DFT results

According to TPSS, tetragonal FeCo2PtN (space group P4/mmm) (under biaxial strain of +2% in the (001) plane, other dimensions fixed) has a magnetization M of 1.28 μ_B/atom.